First-principles data

| formula | case | functional | remark | calculated mean energy of the second-lowest minority-spin impurity band in the gap (above the valence band edge) [eV] | calculated bottom of the second-lowest minority-spin impurity band in the gap (above the valence band edge) [eV] | calculated top of the second-lowest minority-spin impurity band in the gap (above the valence band edge) [eV] | filling of the second-lowest minority-spin impurity band in the gap [%] | share on Tl of the second-lowest minority-spin impurity band in the gap [%] | share on Tl's neighbors of the second-lowest minority-spin impurity band in the gap [%] |
|---|---|---|---|---|---|---|---|---|---|
| 1.3×10²¹ cm⁻³ Tl-doped SiC (polytype 4H, P63mc, Si-site dopant fraction 2.78%) | periodic array of neutral dopants, site beside 4 C (hexagonal), at the undoped r2SCAN lattice, site symmetry 3m, no spin-orbit coupling | HSE06 on r2SCAN geometries | not checked against measurements; another form is close in energy, and other methods may prefer it; the valence band edge is ill-defined | 0.70 | 0.65 | 0.86 | 25 | 17 | 38 |